First-principles data

- the gas-phase reaction Al(CH3CH(CH3)O)I2 → Al(CH3CH(CH3)O)I + I: a collision-limit estimate on ωB97M(2)//PBE0-D3(BJ) with Lindemann falloff (remark: not checked against measurements) log k upper limit (base 10, k in s⁻¹) at 300 °C and 100 Pa N2 -13.7